| Crystal | Symmetry | Functional | Result | experiment |
|---|---|---|---|---|
| VCrSi4 | P2, #3 | DFT-r2SCAN | D_calc 4.93 g/cm^3; energy above the lowest-energy combination of other phases 23 meV atom⁻¹; cohesion energy 4.81 eV/atom; density of states at the Fermi energy 0.28 per eV per atom | - |
| LiTiAl6 | Fm-3m, #225 | DFT-r2SCAN | D_calc 2.88 g/cm^3; energy above the lowest-energy combination of other phases 34 meV atom⁻¹; cohesion energy 3.72 eV/atom; density of states at the Fermi energy 0.28 per eV per atom | - |
| ZrB | R-3m, #166 | DFT-r2SCAN | D_calc 6.09 g/cm^3; energy above the lowest-energy combination of other phases 35 meV atom⁻¹; cohesion energy 6.70 eV/atom; density of states at the Fermi energy 0.30 per eV per atom | ZrB (NaCl type, Fm-3m): density 6.7 g/cm³ (X-ray) |
| δ-WN | - | DFT-r2SCAN | D_calc 16.13 g/cm^3; energy above the lowest-energy combination of other phases 326 meV atom⁻¹; cohesion energy 6.53 eV/atom; density of states at the Fermi energy 0.49 per eV per atom | density 15.94 g/cm³ (hexagonal) |
| Cr4Al | I4/m, #87 | DFT-r2SCAN | D_calc 5.91 g/cm^3; energy above the lowest-energy combination of other phases -21 meV atom⁻¹; cohesion energy 3.62 eV/atom | - |
| CaF2-type NiSi2 | - | DFT-r2SCAN | D_calc 4.89 g/cm^3; energy above the lowest-energy combination of other phases -30 meV atom⁻¹; cohesion energy 5.01 eV/atom; density of states at the Fermi energy 0.27 per eV per atom | density 4.93 g/cm³ |
| Li2Sr3Sn2 | Immm, #71 | DFT-r2SCAN | D_calc 3.49 g/cm^3; energy above the lowest-energy combination of other phases 222 meV atom⁻¹; cohesion energy 2.57 eV/atom; density of states at the Fermi energy 0.77 per eV per atom | - |
| CdGa4As4S | R3m, #160 | r²SCAN+rVV10 | D_calc 5.23 g/cm^3; energy above the lowest-energy combination of other phases 7 meV atom⁻¹; cohesion energy 3.38 eV/atom | - |